compound  space group  theory  result
MgPd₅Ag₂  No. 139  r²SCAN  nearest neighbours (Mg–Pd) 2.77 Å; nearest neighbours (Pd–Pd) 2.77 Å; nearest neighbours (Ag–Ag) 2.79 Å
MoPd₂Au  No. 166  r²SCAN  nearest neighbours (Mo–Pd) 2.73 Å; nearest neighbours (Au–Au) 2.80 Å
RbNa(O₂)₂  No. 2  r²SCAN  nearest neighbours (O–O) 1.33 Å; nearest neighbours (Na–O) 2.37 Å; nearest neighbours (Rb–O) 2.79 Å
CaAlTaO₅  No. 15  r²SCAN  nearest neighbours (Al–O) 1.75 Å; nearest neighbours (Ta–O) 1.96 Å; nearest neighbours (Ca–O) 2.31 Å